Calculations on an O atom (bonded to 1 In, 1 Ga and 1 Zn at 1.84 to 2.04 Å) in amorphous 1:4:1 indium-gallium-zinc oxide (defect-free, quenched sample 4) with r2SCAN (remark: such values missed their lab check; a learned potential made the glass) yield a NQCC C_Q for ¹⁷O of 5.69 MHz and a quadrupolar asymmetry parameter ηQ of 0.26. Calculations on an O atom (bonded to 2 In and 1 Zn at 1.98 to 2.11 Å) in amorphous 2:3:1 indium-gallium-zinc oxide (defect-free, quenched sample 8) with HSE06 on r²SCAN geometries (remark: such values missed their lab check; a learned potential made the glass; the sign means little, as η is near 1) yield a NQCC C_Q for ¹⁷O of 5.34 MHz. With r2SCAN, we obtain for an O atom (bonded to 3 In and 1 Ga; 2.97 Å from the defect) at an O vacancy (charge +2; the missing O was bonded to 2 In and 1 Ga; nearest metals In at 2.2 Å, In at 2.2 Å, Ga at 2.9 Å, In at 3.1 Å and Ga at 3.2 Å) in non-crystalline In-Ga oxide of metal composition In:Ga = 2:1 (remark: such values missed their lab check; a learned potential made the glass) a NQCC C_Q for ¹⁷O of -1.20 MHz and a quadrupolar asymmetry parameter ηQ of 0.32. Calculations on an O atom (bonded to 4 In at 2.05 to 2.45 Å) in amorphous In-Zn oxide (In:Zn = 2:1) (defect-free, quenched sample 3) with HSE06 on r²SCAN geometries (remark: such values missed their lab check; a learned potential made the glass) yield a NQCC C_Q for ¹⁷O of -2.78 MHz. Calculations on an O atom (neighbours In at 2.04 Å (which has 6 O), In at 2.08 Å (7 O), In at 2.10 Å (3 O); 2.97 Å from the defect) at an O vacancy with one H 2.5 Å away (charge -1; as H on metal; the missing O was bonded to 3 In; the metals nearest to the vacant site are In at 1.6 Å, In at 1.9 Å, In at 2.2 Å, Ga at 3.2 Å and In at 3.5 Å) in non-crystalline In-Ga oxide of metal composition In:Ga = 1:1 with HSE06 on r²SCAN geometries (remark: such values missed their lab check; a learned potential made the glass; metals trap two of the electrons, and in HSE06 such forms are almost never as stable as charge +1) yield a NQCC C_Q for ¹⁷O of 4.53 MHz and a quadrupolar asymmetry parameter ηQ of 0.31. Calculations on an O atom (bonded to 2 In and 2 Zn; 3.98 Å from the defect) at interstitial H (charge -1; as a hydroxyl; nearest metals Zn at 2.6 Å, Zn at 2.6 Å, In at 2.6 Å, In at 2.6 Å and Ga at 2.7 Å) in amorphous 5:1:3 indium-gallium-zinc oxide with HSE06 on r²SCAN geometries (remark: such values missed their lab check; a learned potential made the glass; metals trap two of the electrons, and in HSE06 such forms are almost never as stable as charge +1; includes a lasting rearrangement of the glass) yield a NQCC C_Q for ¹⁷O of 3.06 MHz. Calculations on an O atom (bonded to 1 Ga and 3 Zn; 2.85 Å from the defect) at an O vacancy holding two H (charge +2; as one H on metal and a hydroxyl; the missing O was bonded to 2 Ga and 2 Zn; nearest metals Ga at 1.9 Å, Zn at 1.9 Å, Ga at 2.4 Å, Zn at 2.5 Å and Zn at 3.3 Å) in non-crystalline Ga-Zn oxide of metal composition Ga:Zn = 2:1 with r2SCAN (remark: such values missed their lab check; a learned potential made the glass) yield a NQCC C_Q for ¹⁷O of 1.68 MHz and a quadrupolar asymmetry parameter ηQ of 0.31. Calculations on an O atom (bonded to 1 In, 2 Ga and 1 Zn; 3.23 Å from the defect) at an O vacancy holding one H (charge -1; as H on metal; the missing O was bonded to 2 Ga and 2 Zn; nearest metals Ga at 1.6 Å, Zn at 1.7 Å, Zn at 2.0 Å, Ga at 2.5 Å and Zn at 3.4 Å) in amorphous InGaZnO₄ quenched at 3 K/ps with r2SCAN (remark: such values missed their lab check; a learned potential made the glass; it may ionize in a larger cell; metals trap two of the electrons, and in HSE06 such forms are almost never as stable as charge +1) yield a NQCC C_Q for ¹⁷O of -3.25 MHz and a quadrupolar asymmetry parameter ηQ of 0.71. With HSE06 on r²SCAN geometries, we obtain for an O atom (bonded to 3 Ga; 3.02 Å from the defect) at interstitial H (charge -1; as H on metal; nearest metals Ga at 1.6 Å, In at 2.1 Å, Ga at 3.0 Å, Ga at 3.0 Å and Ga at 3.3 Å) in non-crystalline In-Ga oxide of metal composition In:Ga = 1:5 (remark: such values missed their lab check; a learned potential made the glass; usually not the lowest form at this charge) a NQCC C_Q for ¹⁷O of 4.99 MHz. Calculations on an O atom (bonded to 2 In and 1 Ga; 2.64 Å from the defect) at interstitial H (charge -1; as a hydroxyl; nearest metals Zn at 2.6 Å, In at 2.7 Å, In at 3.0 Å, In at 3.1 Å and In at 3.1 Å) in amorphous 2:1:1 indium-gallium-zinc oxide with LAK on r²SCAN geometries (remark: such values missed their lab check; a learned potential made the glass; metals trap two of the electrons, and in HSE06 such forms are almost never as stable as charge +1; includes a lasting rearrangement of the glass) yield a NQCC C_Q for ¹⁷O of 3.46 MHz. With r2SCAN, we obtain for an O atom (bonded to 2 In and 1 Ga; 2.76 Å from the defect) at interstitial H (charge -1; as H on metal; nearest metals In at 1.9 Å, In at 2.0 Å, Ga at 3.2 Å, Ga at 3.2 Å and In at 3.5 Å) in amorphous In-Ga oxide (In:Ga = 1:2) (remark: such values missed their lab check; a learned potential made the glass; usually not the lowest form at this charge; includes a lasting rearrangement of the glass) a NQCC C_Q for ¹⁷O of 4.82 MHz and a quadrupolar asymmetry parameter ηQ of 0.50. With HSE06 on r²SCAN geometries, we obtain for an O atom (bonded to 2 Ga and 1 Zn at 1.88 to 1.95 Å) in amorphous Ga-Zn oxide (Ga:Zn = 1:2) (defect-free, quenched sample 5) (remark: such values missed their lab check; a learned potential made the glass) a NQCC C_Q for ¹⁷O of 5.05 MHz. Calculations on an O atom (bonded to 2 Ga and 1 Zn; 2.70 Å from the defect) at an O vacancy (charge 0; the missing O was bonded to 2 Ga and 1 Zn; nearest metals Zn at 1.4 Å, Ga at 1.7 Å, Ga at 3.0 Å, Ga at 3.1 Å and Ga at 3.4 Å) in non-crystalline Ga-Zn oxide of metal composition Ga:Zn = 1:1 with LAK on r²SCAN geometries (remark: such values missed their lab check; a learned potential made the glass) yield a NQCC C_Q for ¹⁷O of 4.05 MHz. Calculations on an O atom (bonded to 1 In and 3 Zn; 3.26 Å from the defect) at an O vacancy holding two H (charge +2; as one H on metal and a hydroxyl; the missing O was bonded to 4 Zn; nearest metals Zn at 1.9 Å, Zn at 2.0 Å, Zn at 2.2 Å, Zn at 2.4 Å and Zn at 2.7 Å) in amorphous In-Zn oxide (In:Zn = 1:5) with LAK on r²SCAN geometries (remark: such values missed their lab check; a learned potential made the glass) yield a NQCC C_Q for ¹⁷O of 2.08 MHz. With r2SCAN, we obtain for an O atom (bonded to 4 Zn; 3.69 Å from the defect) at an O vacancy holding two H (charge +2; as one H on metal and a hydroxyl; the missing O was bonded to 1 Ga and 3 Zn; nearest metals Ga at 1.8 Å, Zn at 1.9 Å, Zn at 2.5 Å, Ga at 3.2 Å and Zn at 3.2 Å) in non-crystalline Ga-Zn oxide of metal composition Ga:Zn = 1:5 (remark: such values missed their lab check; a learned potential made the glass) a NQCC C_Q for ¹⁷O of 2.44 MHz and a quadrupolar asymmetry parameter ηQ of 0.27. Calculations on an O atom (bonded to 4 Zn at 1.98 to 2.11 Å) in non-crystalline In-Zn oxide of metal composition In:Zn = 1:3 (defect-free, quenched sample 5) with r2SCAN (remark: such values missed their lab check; a learned potential made the glass) yield a NQCC C_Q for ¹⁷O of -2.20 MHz and a quadrupolar asymmetry parameter ηQ of 0.72. With LAK on r²SCAN geometries, we obtain for an O atom (bonded to 1 In, 1 Ga and 2 Zn; 2.92 Å from the defect) at an O vacancy (charge +2; the missing O was bonded to 4 In; nearest metals In at 2.3 Å, In at 2.4 Å, In at 2.4 Å, Zn at 2.8 Å and In at 3.3 Å) in amorphous In-Ga-Zn oxide (In:Ga:Zn = 1:1:2) (remark: such values missed their lab check; a learned potential made the glass; includes a lasting rearrangement of the glass) a NQCC C_Q for ¹⁷O of -3.05 MHz. With LAK on r²SCAN geometries, we obtain for an O atom (bonded to 3 Ga; 3.12 Å from the defect) at interstitial H (charge -1; as a hydroxyl; nearest metals Ga at 2.3 Å, Ga at 2.4 Å, Ga at 2.6 Å, Ga at 2.7 Å and Zn at 3.1 Å) in non-crystalline Ga-Zn oxide of metal composition Ga:Zn = 5:1 (remark: such values missed their lab check; a learned potential made the glass; metals trap two of the electrons) a NQCC C_Q for ¹⁷O of 5.06 MHz. With r2SCAN, we obtain for an O atom (bonded to 2 In and 1 Ga; 3.57 Å from the defect) at an O vacancy (charge +2; the missing O was bonded to 1 In, 1 Ga and 1 Zn; nearest metals Zn at 2.7 Å, Zn at 2.7 Å, Ga at 2.8 Å, In at 3.1 Å and Ga at 3.6 Å) in amorphous 2:1:2 indium-gallium-zinc oxide (remark: such values missed their lab check; a learned potential made the glass; includes a lasting rearrangement of the glass) a NQCC C_Q for ¹⁷O of 5.70 MHz and a quadrupolar asymmetry parameter ηQ of 0.21. With r2SCAN, we obtain for an O atom (bonded to 1 In and 2 Ga; 2.80 Å from the defect) at an O vacancy holding two H (charge +2; as one H on metal and a hydroxyl; the missing O was bonded to 3 In and 1 Ga; nearest metals In at 2.1 Å, In at 2.2 Å, Ga at 2.4 Å, In at 2.4 Å and Ga at 3.7 Å) in amorphous 3:2:1 indium-gallium-zinc oxide (remark: such values missed their lab check; a learned potential made the glass) a NQCC C_Q for ¹⁷O of 4.07 MHz and a quadrupolar asymmetry parameter ηQ of 0.79. Calculations on an O atom (bonded to 3 In; to 4 In without the defect; 3.70 Å from the defect) at interstitial H (charge +1; as a hydroxyl; nearest metals Zn at 2.4 Å, Zn at 2.5 Å, In at 2.5 Å, Ga at 2.7 Å and In at 2.7 Å) in amorphous 2:1:3 indium-gallium-zinc oxide with HSE06 on r²SCAN geometries (remark: such values missed their lab check; a learned potential made the glass; includes a lasting rearrangement of the glass) yield a NQCC C_Q for ¹⁷O of 4.86 MHz. Calculations on an O atom (bonded to 1 Ga and 3 Zn; 3.33 Å from the defect) at interstitial H (charge +1; as a hydroxyl; nearest metals Zn at 2.2 Å, Zn at 2.4 Å, Ga at 2.4 Å, In at 2.7 Å and Zn at 2.8 Å) in amorphous In-Ga-Zn oxide (In:Ga:Zn = 1:3:6) with r2SCAN (remark: such values missed their lab check; a learned potential made the glass) yield a NQCC C_Q for ¹⁷O of -2.45 MHz and a quadrupolar asymmetry parameter ηQ of 0.84. Calculations on an O atom (bonded to 4 Zn; 3.53 Å from the defect) at interstitial H (charge -1; as a hydroxyl; nearest metals Zn at 2.3 Å, Zn at 2.5 Å, Zn at 2.5 Å, Zn at 2.6 Å and Ga at 2.9 Å) in amorphous In-Ga-Zn oxide (In:Ga:Zn = 1:1:4) with HSE06 on r²SCAN geometries (remark: such values missed their lab check; a learned potential made the glass; it may ionize in a larger cell; metals trap two of the electrons, and in HSE06 such forms are almost never as stable as charge +1; includes a lasting rearrangement of the glass; the sign means little, as η is near 1) yield a NQCC C_Q for ¹⁷O of 1.93 MHz. Calculations on an O atom (bonded to 1 In and 3 Zn; 3.39 Å from the defect) at an O vacancy (charge 0; the missing O was bonded to 1 In and 3 Zn; nearest metals Zn at 1.7 Å, Zn at 1.8 Å, In at 2.2 Å, Zn at 2.7 Å and In at 3.0 Å) in non-crystalline In-Zn oxide of metal composition In:Zn = 1:2 with r2SCAN (remark: such values missed their lab check; a learned potential made the glass; it may ionize in a larger cell; includes a lasting rearrangement of the glass; the sign means little, as η is near 1) yield a NQCC C_Q for ¹⁷O of 2.10 MHz and a quadrupolar asymmetry parameter ηQ of 0.93. Calculations on an O atom (bonded to 1 In, 1 Ga and 2 Zn; 3.71 Å from the defect) at interstitial H (charge +1; as a hydroxyl; nearest metals In at 2.6 Å, In at 2.7 Å, In at 2.8 Å, In at 2.9 Å and Ga at 3.1 Å) in amorphous 4:2:3 indium-gallium-zinc oxide with r2SCAN (remark: such values missed their lab check; a learned potential made the glass) yield a NQCC C_Q for ¹⁷O of -2.44 MHz and a quadrupolar asymmetry parameter ηQ of 0.27. With HSE06 on r²SCAN geometries, we obtain for an O atom (bonded to 2 Ga and 2 Zn; 3.54 Å from the defect) at interstitial H (charge +1; as a hydroxyl; nearest metals Zn at 2.3 Å, Ga at 2.5 Å, In at 2.6 Å, In at 3.4 Å and In at 3.4 Å) in amorphous 4:1:1 indium-gallium-zinc oxide (remark: such values missed their lab check; a learned potential made the glass; includes a lasting rearrangement of the glass) a NQCC C_Q for ¹⁷O of -4.09 MHz. Calculations on an O atom (bonded to 1 In and 2 Ga at 1.80 to 2.09 Å) in non-crystalline In-Ga oxide of metal composition In:Ga = 3:1 (defect-free, quenched sample 7) with HSE06 on r²SCAN geometries (remark: such values missed their lab check; a learned potential made the glass) yield a NQCC C_Q for ¹⁷O of 4.03 MHz. With r2SCAN, we obtain for an O atom (bonded to 3 In; 2.65 Å from the defect) at an O vacancy holding one H (charge -1; as H on metal; the missing O was bonded to 3 In and 1 Ga; nearest metals In at 2.2 Å, In at 2.6 Å, Ga at 2.7 Å, In at 2.8 Å and In at 3.3 Å) in amorphous 5:1:6 indium-gallium-zinc oxide (remark: such values missed their lab check; a learned potential made the glass; it may ionize in a larger cell; metals trap two of the electrons, and in HSE06 such forms are almost never as stable as charge +1) a NQCC C_Q for ¹⁷O of 4.46 MHz and a quadrupolar asymmetry parameter ηQ of 0.55. Calculations on an O atom (bonded to 1 In and 2 Zn; 2.84 Å from the defect) at an O vacancy holding one H (charge +1; as H on metal; the missing O was bonded to 2 In, 1 Ga and 1 Zn; nearest metals In at 2.0 Å, Zn at 2.1 Å, In at 2.4 Å, Ga at 3.0 Å and Ga at 3.3 Å) in amorphous 1:3:2 indium-gallium-zinc oxide with HSE06 on r²SCAN geometries (remark: such values missed their lab check; a learned potential made the glass) yield a NQCC C_Q for ¹⁷O of 3.87 MHz. With HSE06 on r²SCAN geometries, we obtain for an O atom (bonded to 2 In and 1 Zn; 3.30 Å from the defect) at interstitial H (charge +1; as a hydroxyl; nearest metals In at 2.6 Å, Ga at 2.7 Å, In at 2.7 Å, In at 2.8 Å and In at 2.8 Å) in amorphous In-Ga-Zn oxide (In:Ga:Zn = 3:1:1) (remark: such values missed their lab check; a learned potential made the glass) a NQCC C_Q for ¹⁷O of 6.08 MHz.